Relaxed structures from a DFT study of a Ga vacancy near the interface of SiO2 on the polar faces of GaN

They can include metastable forms and reference structures, such as a clean host or a free molecule. Learned potentials proposed many of the starting structures, and made any amorphous part.

A periodic cell (Ga78H6N75O73Si33, charge +1), relaxed in r2SCAN:
265
Lattice="11.4786 0 0 -0.4415 11.4701 0 0.483 -0.349 25.1699" pbc="T T T"
N 2.294 8.855 0.431
N 8.451 7.205 0.504
N 4.586 11.121 0.599
N 9.373 4.185 0.701
N 6.239 4.881 0.736
N 3.211 5.739 0.711
N 0.11 6.486 0.71
N 5.402 8.014 0.678
N 1.88 0.469 0.848
N 10.704 9.571 0.819
N 7.713 10.357 0.842
N 10.305 1.192 0.91
N 7.189 1.928 0.9
N 0.998 3.475 0.853
N 4.099 2.728 0.965
Ga 10.247 7.744 1.238
Ga 4.064 9.354 1.203
Ga 3.71 0.888 1.346
Ga 8.003 5.435 1.254
Ga 1.872 7.07 1.256
Ga 7.189 8.55 1.309
Ga 1.023 10.096 1.313
Ga 6.75 0.114 1.381
Ga 8.968 2.436 1.437
Ga 2.752 4.003 1.434
Ga 11.112 4.748 1.358
Ga 4.988 6.203 1.356
Ga 0.555 1.708 1.5
Ga 5.87 3.189 1.521
Ga 9.446 10.89 1.488
N 8.044 5.491 3.242
N 1.89 7.054 3.248
N 10.247 7.787 3.228
N 4.082 9.327 3.204
N 6.742 0.116 3.344
N 3.67 0.894 3.332
N 11.134 4.732 3.323
N 4.976 6.247 3.295
N 7.181 8.53 3.272
N 1.017 10.077 3.281
N 0.571 1.683 3.425
N 8.941 2.439 3.395
N 5.859 3.188 3.439
N 2.755 3.982 3.371
N 9.41 10.846 3.414
Ga 3.208 5.777 3.945
Ga 0.109 6.533 3.899
Ga 8.502 7.259 3.928
Ga 5.402 8.046 3.914
Ga 2.347 8.822 3.927
Ga 10.738 9.545 3.942
Ga 1.904 0.383 3.966
Ga 10.276 1.168 4.028
Ga 7.181 1.893 4.013
Ga 4.072 2.683 4.002
Ga 0.987 3.482 3.996
Ga 9.361 4.247 3.962
Ga 6.304 4.997 3.973
Ga 7.625 10.297 3.986
Ga 4.535 11.081 3.96
N 8.628 7.154 5.829
N 5.234 7.998 5.817
N 1.888 0.392 5.924
N 0.982 3.473 5.932
N 9.358 4.245 5.918
N 6.288 4.998 5.928
N 3.205 5.759 5.896
N 0.127 6.533 5.879
N 2.341 8.843 5.895
N 10.752 9.571 5.905
N 7.672 10.478 5.886
N 4.535 11.101 5.928
N 10.285 1.181 5.978
N 7.158 1.92 5.952
N 4.063 2.698 5.956
Ga 8.92 2.449 6.549
Ga 11.132 4.745 6.536
Ga 1.909 7.057 6.511
Ga 6.738 0.112 6.592
Ga 3.644 0.899 6.567
Ga 0.592 1.682 6.578
Ga 5.837 3.22 6.568
Ga 2.738 3.995 6.566
Ga 8.019 5.531 6.608
Ga 4.986 6.284 6.583
Ga 10.248 7.821 6.553
Ga 4.131 9.329 6.588
Ga 1.011 10.1 6.59
Ga 9.404 10.814 6.57
N 1.929 7.054 8.439
N 6.754 0.153 8.543
N 3.638 0.906 8.518
N 0.606 1.677 8.533
N 8.915 2.458 8.474
N 5.836 3.238 8.512
N 2.712 4.015 8.506
N 11.135 4.723 8.481
N 4.982 6.277 8.543
N 10.264 7.807 8.499
N 9.437 10.824 8.515
N 8.025 5.512 8.565
N 4.119 9.326 8.555
N 1.009 10.101 8.565
N 7.199 8.582 8.799
Ga 10.27 1.186 9.033
Ga 0.157 6.528 9.006
Ga 7.157 1.96 9.146
Ga 4.043 2.732 9.078
Ga 9.368 4.225 9.139
Ga 4.538 11.138 9.148
Ga 1.905 0.405 9.247
Ga 0.971 3.467 9.199
Ga 3.208 5.776 9.185
Ga 8.519 7.282 9.204
Ga 5.439 8.032 9.214
Ga 2.331 8.805 9.153
Ga 10.744 9.549 9.23
Ga 7.672 10.371 9.178
Ga 6.257 4.991 9.255
N 10.234 1.194 10.908
N 0.225 6.528 10.872
N 3.983 2.766 10.961
N 7.122 1.968 11.093
N 9.356 4.21 11.077
N 3.224 5.768 11.113
N 2.369 8.807 11.102
N 7.74 10.389 11.15
N 4.53 11.159 11.127
N 0.898 3.437 11.223
N 8.516 7.265 11.201
N 1.926 0.415 11.3
N 6.213 4.96 11.264
N 5.466 8.053 11.259
N 10.788 9.493 11.265
Ga 4.121 9.352 11.515
Ga 11.104 4.849 11.617
Ga 6.788 0.179 11.719
Ga 0.432 1.581 11.73
Ga 8.921 2.421 11.684
Ga 5.714 3.126 11.745
Ga 10.353 7.599 11.697
Ga 9.543 10.92 11.706
Ga 3.744 1.056 11.764
Ga 2.714 4.002 11.806
Ga 8.014 5.448 11.784
Ga 1.892 7.009 11.783
Ga 7.267 8.62 11.891
Ga 1.092 10.044 11.934
Ga 4.91 6.267 11.978
O 10.636 6.054 13.064
O 10.97 0.344 13.2
O 4.888 2.04 13.215
H 2.739 3.938 13.331
H 1.681 6.936 13.298
O 8.928 1.983 13.443
O 6.651 -0.183 13.452
O 8.188 5.304 13.57
O 7.42 8.929 13.687
O 1.471 9.773 13.674
O 4.81 6.372 13.799
Si 9.826 0.933 14.272
Si 9.609 5.584 14.256
Si 7.089 10.343 14.419
Si 4.968 2.425 14.823
O 8.511 11.114 14.751
O 6.064 3.64 14.872
O 3.161 8.075 14.898
O 10.151 4.248 14.956
Si 2.392 9.499 14.955
O 3.562 10.639 14.958
Si 3.934 6.673 15.131
O 3.515 2.908 15.339
O 2.823 5.481 15.313
O 9.632 6.833 15.282
O 10.579 1.685 15.483
O 5.449 1.195 15.742
O 0.987 3.499 15.682
O 6.111 10.232 15.719
Si 10.898 3.211 15.945
Si 2.497 4.02 15.936
O 7.376 5.848 16.031
Si 4.747 11.077 15.984
Si 6.783 4.32 16.166
O 1.547 9.573 16.314
Si 8.524 6.951 16.445
O 4.785 6.792 16.542
O 7.909 3.299 16.703
O 8.193 8.53 16.655
O 10.505 9.879 16.855
O 5.623 4.448 17.297
O 10.354 3.369 17.478
O 2.628 4.12 17.519
Si 0.496 9.595 17.515
Si 9.027 9.657 17.491
O 4.236 10.803 17.491
O 8.111 10.979 17.68
Si 5.273 5.939 17.86
O 9.122 6.477 17.871
Si 8.823 3.21 18.051
O 0.523 8.166 18.299
O 0.911 10.794 18.543
O 6.605 6.438 18.684
O 8.582 1.824 18.826
Si 2.749 4.873 18.926
O 4.065 5.827 18.921
Si 4.879 -0.173 19.022
Si 8.012 0.323 18.992
O 9.381 9.201 19.013
O 6.421 0.286 19.143
O 8.353 4.368 19.093
Si 8.138 5.977 19.064
O 1.46 5.806 19.209
O 3.985 1.16 19.275
Si 0.991 7.306 19.594
O 2.909 3.663 19.964
O 4.033 10.053 20.008
Si 1.193 -0.132 20.069
O 2.265 8.058 20.244
O 1.636 1.411 20.281
Si 3.119 2.102 20.282
O 8.147 11.084 20.339
Si 9.431 10.108 20.364
O 8.598 6.628 20.461
O 10.696 11.102 20.499
O 11.233 7.144 20.651
Si 2.873 9.387 20.939
O 1.691 10.484 21.066
Si 9.771 7.371 21.295
O 9.473 8.955 21.483
O 3.949 2.186 21.667
O 5.362 0.04 22.322
O 3.247 8.942 22.469
Si 4.825 1.473 22.797
O 9.669 6.753 22.821
O 5.728 8.956 23.4
O 4.914 4.457 23.502
O 11.063 4.577 23.541
O 1.121 7.642 23.499
O 6.041 2.233 23.57
O 9.764 2.218 23.624
O 8.364 4.415 23.63
O 2.32 5.032 23.554
O 6.971 6.554 23.645
O 1.116 1.194 23.735
O 7.786 -0.249 23.803
O 4.274 6.901 23.789
O 8.311 8.629 23.831
Si 2.283 8.702 23.768
O 9.912 10.645 23.828
Ga 5.599 10.695 23.772
O 3.7 1.014 23.944
Ga 0.757 5.894 23.911
Si 8.527 7.042 23.929
O 1.623 10.195 23.876
Si 9.788 3.76 24.042
Ga 6.604 4.004 23.953
Ga 10.851 0.888 24.095
Si 3.769 5.375 24.08
Si 5.732 7.552 24.073
Si 8.442 10.163 24.237
Si 2.304 0.274 24.253
H 7.647 1.546 25.043
H 1.49 3.072 24.998
H 11.134 9.35 24.972
H 4.662 2.405 25.119

A periodic cell (Ga78H6N75O73Si33, charge +2, net moment 1 μB), relaxed in r2SCAN:
265
Lattice="11.4786 0 0 -0.4415 11.4701 0 0.483 -0.349 25.1699" pbc="T T T"
N 2.325 8.853 0.398
N 8.493 7.22 0.494
N 4.609 11.129 0.59
N 9.414 4.189 0.675
N 6.276 4.928 0.722
N 3.257 5.721 0.69
N 0.158 6.481 0.668
N 5.433 8.022 0.671
N 1.892 0.453 0.837
N 1.033 3.457 0.83
N 10.723 9.571 0.819
N 10.312 1.192 0.914
N 7.224 1.944 0.894
N 4.123 2.72 0.914
N 7.73 10.35 0.85
Ga 8.055 5.446 1.232
Ga 1.911 7.068 1.233
Ga 10.302 7.739 1.225
Ga 4.085 9.363 1.202
Ga 3.721 0.886 1.339
Ga 11.165 4.748 1.329
Ga 7.228 8.548 1.342
Ga 1.043 10.082 1.318
Ga 6.776 0.124 1.388
Ga 2.778 3.99 1.428
Ga 5.007 6.228 1.379
Ga 0.57 1.7 1.497
Ga 9.002 2.455 1.458
Ga 5.891 3.206 1.471
Ga 9.463 10.887 1.503
N 8.038 5.482 3.167
N 1.947 7.062 3.212
N 10.293 7.77 3.207
N 4.12 9.331 3.192
N 6.771 0.125 3.337
N 3.682 0.896 3.315
N 11.185 4.748 3.28
N 5.002 6.258 3.3
N 7.239 8.506 3.313
N 1.038 10.069 3.278
N 0.588 1.682 3.417
N 8.974 2.485 3.439
N 5.87 3.196 3.398
N 2.777 3.983 3.357
N 9.429 10.846 3.42
Ga 9.397 4.323 3.892
Ga 3.233 5.776 3.942
Ga 0.183 6.542 3.886
Ga 8.565 7.193 3.872
Ga 5.442 8.057 3.896
Ga 2.38 8.828 3.923
Ga 10.752 9.535 3.934
Ga 4.558 11.092 3.949
Ga 1.917 0.379 3.964
Ga 10.298 1.168 4.024
Ga 7.191 1.909 3.993
Ga 4.088 2.681 3.989
Ga 1.004 3.481 3.981
Ga 6.322 4.993 3.955
Ga 7.647 10.304 4.027
N 9.424 4.998 5.744
N 8.968 6.601 5.724
N 5.227 7.998 5.821
N 1.873 0.384 5.919
N 7.128 1.926 5.937
N 4.048 2.689 5.942
N 0.961 3.481 5.917
N 6.249 4.977 5.915
N 3.248 5.754 5.888
N 0.298 6.572 5.852
N 2.376 8.867 5.887
N 10.734 9.509 5.892
N 7.642 10.388 5.918
N 4.533 11.113 5.913
N 10.299 1.152 5.973
Ga 11.226 4.848 6.527
Ga 1.998 7.079 6.522
Ga 10.374 7.722 6.534
Ga 6.738 0.054 6.582
Ga 3.631 0.892 6.565
Ga 0.594 1.688 6.583
Ga 8.845 2.132 6.636
Ga 5.806 3.199 6.58
Ga 2.734 3.998 6.56
Ga 4.968 6.255 6.607
Ga 4.121 9.361 6.598
Ga 1.005 10.08 6.581
Ga 9.378 10.722 6.566
Ga 7.837 5.489 6.769
N 1.946 7.055 8.447
N 6.756 0.156 8.538
N 3.636 0.9 8.514
N 0.609 1.676 8.53
N 8.914 2.454 8.474
N 5.825 3.237 8.52
N 2.707 4.014 8.499
N 11.136 4.726 8.459
N 10.263 7.784 8.477
N 9.44 10.812 8.508
N 7.995 5.497 8.643
N 4.985 6.268 8.557
N 4.127 9.328 8.556
N 1.007 10.09 8.556
N 7.199 8.567 8.83
Ga 10.295 1.16 9.049
Ga 0.177 6.527 9.023
Ga 4.027 2.724 9.09
Ga 9.387 4.223 9.147
Ga 1.904 0.395 9.249
Ga 7.127 1.957 9.176
Ga 0.969 3.465 9.205
Ga 3.203 5.769 9.208
Ga 8.547 7.27 9.245
Ga 5.412 8.024 9.247
Ga 2.335 8.806 9.166
Ga 10.743 9.534 9.227
Ga 7.678 10.391 9.195
Ga 4.54 11.138 9.16
Ga 6.216 4.974 9.328
N 10.225 1.188 10.911
N 0.222 6.523 10.88
N 3.978 2.761 10.969
N 7.115 1.966 11.107
N 9.355 4.204 11.075
N 3.221 5.763 11.124
N 2.372 8.803 11.106
N 7.738 10.383 11.147
N 4.528 11.157 11.133
N 0.891 3.432 11.22
N 8.516 7.263 11.212
N 1.919 0.41 11.295
N 6.201 4.952 11.304
N 5.465 8.051 11.266
N 10.782 9.483 11.259
Ga 4.118 9.352 11.537
Ga 11.103 4.846 11.631
Ga 6.791 0.168 11.736
Ga 0.425 1.573 11.74
Ga 8.917 2.418 11.695
Ga 10.356 7.592 11.72
Ga 9.536 10.909 11.713
Ga 3.737 1.051 11.774
Ga 5.702 3.116 11.781
Ga 2.707 3.999 11.82
Ga 8.012 5.444 11.8
Ga 1.892 7.005 11.81
Ga 7.265 8.621 11.906
Ga 1.087 10.037 11.928
Ga 4.898 6.269 12.008
O 10.625 6.049 13.071
O 10.963 0.341 13.2
O 4.87 2.036 13.227
H 2.715 3.926 13.342
H 1.668 6.935 13.315
O 8.926 1.983 13.448
O 6.634 -0.176 13.466
O 8.184 5.288 13.58
O 7.41 8.929 13.695
O 1.458 9.763 13.664
O 4.805 6.377 13.82
Si 9.818 0.928 14.279
Si 9.604 5.576 14.268
Si 7.073 10.344 14.423
Si 4.955 2.42 14.838
O 8.5 11.11 14.752
O 6.055 3.632 14.88
O 3.153 8.08 14.917
Si 2.377 9.498 14.947
O 3.544 10.642 14.94
O 10.15 4.24 14.961
Si 3.924 6.676 15.146
O 2.811 5.486 15.324
O 9.62 6.826 15.292
O 3.507 2.911 15.354
O 10.575 1.676 15.49
O 0.982 3.492 15.688
O 6.094 10.222 15.722
O 5.432 1.189 15.755
Si 2.487 4.025 15.941
Si 10.895 3.203 15.951
O 7.363 5.839 16.039
Si 4.73 11.068 15.971
Si 6.771 4.312 16.174
O 1.513 9.589 16.294
Si 8.507 6.945 16.45
O 4.775 6.792 16.558
O 7.901 3.294 16.709
O 8.155 8.519 16.652
O 10.46 9.87 16.836
O 5.613 4.443 17.308
O 10.35 3.363 17.483
O 2.611 4.13 17.526
Si 0.453 9.582 17.482
Si 8.984 9.652 17.479
O 4.206 10.783 17.476
O 8.067 10.974 17.672
Si 5.267 5.936 17.868
O 9.108 6.481 17.88
Si 8.818 3.205 18.053
O 0.493 8.148 18.256
O 0.86 10.759 18.533
O 6.597 6.429 18.703
O 8.577 1.818 18.828
Si 2.734 4.896 18.922
O 4.061 5.829 18.936
Si 4.84 -0.138 18.983
Si 7.971 0.332 18.975
O 9.342 9.197 19.003
O 6.375 0.341 19.116
O 8.35 4.361 19.1
Si 8.13 5.968 19.07
O 3.921 1.19 19.2
O 1.456 5.835 19.22
Si 0.973 7.334 19.571
Si 1.121 -0.13 20.034
O 2.869 3.683 19.968
O 4.007 10.131 20.032
O 1.52 1.435 20.152
Si 3.003 2.101 20.18
O 2.227 8.125 20.225
Si 9.369 10.106 20.35
O 8.081 11.073 20.326
O 8.592 6.603 20.481
O 10.638 11.092 20.497
O 11.221 7.187 20.636
Si 2.831 9.446 20.925
O 1.661 10.559 21.064
Si 9.761 7.387 21.279
O 9.411 8.958 21.478
O 3.746 2.07 21.622
O 5.519 0.112 22.305
O 3.235 9.012 22.462
Si 4.683 1.411 22.695
O 9.714 6.79 22.825
O 5.878 2.329 23.388
O 1.182 7.588 23.445
O 5.699 8.953 23.382
O 4.979 4.365 23.496
O 11.136 4.534 23.505
O 2.38 4.962 23.533
O 9.762 2.205 23.616
O 8.471 4.46 23.567
O 1.11 1.187 23.738
O 7.006 6.513 23.659
O 4.366 6.812 23.73
Si 2.272 8.705 23.749
O 7.791 -0.241 23.828
O 8.247 8.627 23.826
O 9.913 10.624 23.832
Ga 5.61 10.69 23.798
O 3.696 0.873 23.893
Ga 0.817 5.856 23.878
Si 8.587 7.066 23.936
O 1.527 10.155 23.881
Si 9.855 3.745 24.023
Ga 6.725 4.416 23.957
Ga 10.843 0.872 24.099
Si 3.811 5.321 24.078
Si 5.758 7.562 24.077
Si 2.262 0.224 24.252
Si 8.444 10.159 24.25
H 7.746 1.557 25.039
H 1.525 3.042 24.977
H 11.154 9.364 24.975
H 4.668 2.402 25.069

A periodic cell (Ga78H6N75O73Si33, charge +2, net moment 1 μB), relaxed in r2SCAN:
265
Lattice="11.4786 0 0 -0.4415 11.4701 0 0.483 -0.349 25.1699" pbc="T T T"
N 2.311 8.851 0.403
N 8.482 7.22 0.515
N 4.595 11.13 0.576
N 9.402 4.197 0.695
N 3.248 5.732 0.708
N 0.142 6.477 0.693
N 5.415 8.03 0.666
N 1.882 0.457 0.832
N 1.022 3.468 0.843
N 6.289 4.95 0.761
N 10.716 9.568 0.817
N 7.723 10.368 0.841
N 10.313 1.194 0.891
N 7.205 1.955 0.864
N 4.119 2.731 0.906
Ga 10.29 7.742 1.241
Ga 4.066 9.37 1.197
Ga 3.712 0.895 1.328
Ga 8.067 5.454 1.303
Ga 1.894 7.068 1.253
Ga 7.209 8.566 1.31
Ga 1.034 10.088 1.317
Ga 6.759 0.142 1.361
Ga 8.988 2.443 1.435
Ga 2.771 3.993 1.434
Ga 11.146 4.745 1.367
Ga 4.998 6.236 1.392
Ga 0.562 1.706 1.494
Ga 5.886 3.216 1.473
Ga 9.465 10.897 1.482
N 1.912 7.055 3.237
N 10.271 7.786 3.225
N 4.092 9.337 3.189
N 6.75 0.139 3.318
N 3.682 0.906 3.307
N 11.157 4.733 3.32
N 8.073 5.5 3.261
N 4.992 6.263 3.309
N 7.194 8.543 3.28
N 1.03 10.078 3.275
N 0.587 1.685 3.412
N 8.958 2.447 3.384
N 5.873 3.21 3.395
N 2.776 3.984 3.359
N 9.428 10.852 3.404
Ga 3.219 5.776 3.95
Ga 0.134 6.531 3.905
Ga 8.525 7.273 3.896
Ga 5.41 8.066 3.876
Ga 2.355 8.825 3.927
Ga 10.752 9.55 3.944
Ga 7.638 10.329 3.923
Ga 4.545 11.097 3.946
Ga 1.918 0.388 3.962
Ga 10.294 1.176 4.024
Ga 7.191 1.918 3.996
Ga 4.095 2.69 3.992
Ga 1.008 3.479 3.997
Ga 9.391 4.244 3.973
Ga 6.323 5.003 3.978
N 8.686 7.117 5.823
N 5.197 7.995 5.809
N 1.901 0.391 5.915
N 7.174 1.933 5.935
N 4.083 2.701 5.942
N 1.003 3.47 5.926
N 9.381 4.245 5.921
N 6.31 5.004 5.925
N 3.233 5.764 5.894
N 0.146 6.526 5.878
N 2.351 8.838 5.89
N 10.762 9.566 5.9
N 7.693 10.55 5.851
N 4.545 11.105 5.913
N 10.297 1.174 5.97
Ga 11.159 4.737 6.546
Ga 1.923 7.047 6.52
Ga 6.72 0.163 6.599
Ga 3.649 0.909 6.566
Ga 0.608 1.683 6.58
Ga 8.942 2.45 6.551
Ga 5.854 3.22 6.57
Ga 2.753 3.992 6.568
Ga 8.041 5.479 6.63
Ga 4.992 6.24 6.607
Ga 10.321 7.816 6.572
Ga 4.095 9.36 6.606
Ga 1.027 10.098 6.592
Ga 9.463 10.827 6.581
N 1.94 7.051 8.441
N 6.76 0.151 8.538
N 3.649 0.904 8.513
N 0.615 1.674 8.53
N 8.924 2.453 8.473
N 5.847 3.237 8.51
N 2.723 4.011 8.503
N 11.148 4.718 8.484
N 10.277 7.803 8.505
N 9.448 10.817 8.511
N 8.036 5.505 8.573
N 4.995 6.272 8.55
N 4.129 9.326 8.556
N 1.019 10.097 8.563
N 7.208 8.57 8.84
Ga 10.282 1.186 9.04
Ga 0.175 6.518 9.025
Ga 4.053 2.73 9.086
Ga 7.166 1.964 9.157
Ga 0.982 3.462 9.21
Ga 9.386 4.214 9.154
Ga 3.212 5.768 9.199
Ga 8.558 7.251 9.236
Ga 2.334 8.8 9.167
Ga 10.755 9.546 9.246
Ga 7.691 10.404 9.201
Ga 4.543 11.139 9.164
Ga 1.914 0.404 9.254
Ga 6.266 4.984 9.276
Ga 5.412 8.02 9.252
N 10.237 1.188 10.911
N 0.23 6.525 10.884
N 3.989 2.763 10.963
N 7.126 1.964 11.098
N 9.361 4.207 11.086
N 3.229 5.767 11.115
N 2.378 8.803 11.107
N 7.744 10.383 11.145
N 4.534 11.158 11.132
N 0.903 3.433 11.226
N 8.521 7.264 11.205
N 1.931 0.413 11.3
N 6.217 4.958 11.272
N 5.472 8.055 11.261
N 10.79 9.488 11.267
Ga 4.123 9.354 11.538
Ga 11.11 4.847 11.632
Ga 6.796 0.173 11.734
Ga 0.435 1.577 11.739
Ga 8.925 2.417 11.693
Ga 10.362 7.593 11.718
Ga 9.547 10.915 11.717
Ga 3.749 1.058 11.778
Ga 5.717 3.122 11.757
Ga 2.72 4.001 11.815
Ga 8.018 5.443 11.798
Ga 1.899 7.002 11.809
Ga 7.273 8.618 11.906
Ga 1.096 10.04 11.932
Ga 4.911 6.263 11.991
O 10.626 6.056 13.073
O 10.965 0.337 13.207
O 4.879 2.035 13.22
H 2.744 3.937 13.337
H 1.683 6.927 13.315
O 8.921 1.973 13.447
O 6.194 11.282 13.46
O 8.18 5.307 13.581
O 7.419 8.925 13.694
O 1.459 9.754 13.666
O 4.813 6.374 13.806
Si 9.817 0.925 14.28
Si 9.603 5.581 14.268
Si 7.075 10.339 14.423
Si 4.956 2.418 14.831
O 8.499 11.108 14.758
O 6.055 3.63 14.88
O 3.165 8.077 14.911
Si 2.38 9.49 14.947
O 3.541 10.64 14.944
O 10.144 4.238 14.954
Si 3.934 6.671 15.134
O 3.507 2.906 15.348
O 2.819 5.482 15.312
O 9.626 6.823 15.302
O 10.572 1.676 15.49
O 5.433 1.186 15.749
O 0.98 3.494 15.678
O 6.093 10.218 15.719
Si 10.893 3.205 15.945
Si 2.487 4.024 15.93
O 7.368 5.83 16.047
Si 4.731 11.066 15.97
Si 6.772 4.305 16.176
O 1.515 9.571 16.295
O 4.783 6.783 16.548
Si 8.51 6.939 16.456
O 7.9 3.283 16.71
O 8.152 8.513 16.655
O 10.459 9.862 16.838
O 5.614 4.436 17.31
O 10.35 3.365 17.479
O 2.606 4.134 17.516
Si 0.452 9.571 17.481
Si 8.982 9.646 17.481
O 4.21 10.781 17.476
O 8.067 10.968 17.675
Si 5.268 5.931 17.864
O 9.109 6.48 17.89
Si 8.82 3.2 18.052
O 0.489 8.14 18.26
O 0.861 10.749 18.531
O 6.595 6.423 18.706
O 8.581 1.813 18.829
Si 2.732 4.894 18.914
O 4.057 5.829 18.928
Si 4.842 -0.145 18.985
Si 7.972 0.328 18.977
O 9.339 9.19 19.005
O 6.375 0.335 19.119
O 8.349 4.355 19.099
Si 8.128 5.962 19.074
O 3.921 1.18 19.206
O 1.453 5.83 19.225
Si 0.967 7.328 19.575
Si 1.12 -0.136 20.03
O 2.87 3.677 19.955
O 4.006 10.119 20.029
O 1.512 1.432 20.139
Si 2.996 2.096 20.174
O 2.219 8.121 20.233
O 8.082 11.071 20.329
Si 9.367 10.099 20.352
O 8.587 6.593 20.489
O 10.64 11.081 20.499
O 11.216 7.181 20.641
Si 2.828 9.442 20.927
O 1.664 10.563 21.064
Si 9.756 7.38 21.284
O 9.401 8.951 21.482
O 3.722 2.069 21.625
O 5.492 0.095 22.285
O 3.224 9.009 22.468
Si 4.665 1.398 22.685
O 9.713 6.789 22.834
O 5.874 2.298 23.369
O 5.697 8.945 23.366
O 11.136 4.531 23.521
O 1.174 7.578 23.456
O 9.746 2.218 23.634
O 4.985 4.345 23.559
O 8.474 4.486 23.584
O 2.378 4.95 23.555
O 1.104 1.186 23.72
O 6.997 6.513 23.667
O 4.358 6.803 23.727
O 7.776 -0.251 23.808
O 8.246 8.617 23.845
Si 2.258 8.701 23.753
O 9.901 10.629 23.814
Ga 5.593 10.684 23.779
O 3.686 0.861 23.89
Ga 0.817 5.848 23.901
Si 8.587 7.053 23.948
O 1.51 10.149 23.883
Si 9.849 3.757 24.045
Ga 6.733 4.463 23.993
Ga 10.837 0.878 24.082
Si 3.808 5.315 24.097
Si 5.744 7.562 24.074
Si 2.249 0.222 24.246
Si 8.436 10.161 24.236
H 7.713 1.576 25.009
H 1.507 3.069 24.989
H 11.152 9.348 24.971
H 4.666 2.418 25.061
